DFT results

trigonal ZnS (space group P3m1, #156), Zr-on-Zn substitution (Zr_Zn) (site 1 of 8), 1/24 substitution by r2SCAN => unit cell dimension a 3.826 Å, c-axis lattice parameter 25.08 Å, average distance from the impurity site to the 4 nearest atoms 2.524 Å, relative change in volume per atom 1.485 %
rhombohedral In2GaN3 (space group R3, #146), Si-on-Ga substitution (Si_Ga) (site 2 of 2), 1/8 substitution by r2SCAN => unit cell dimension a 5.913 Å, c-axis lattice parameter 16.68 Å, average distance from the impurity site to the 4 nearest atoms 1.803 Å, relative change in volume per atom -0.437 %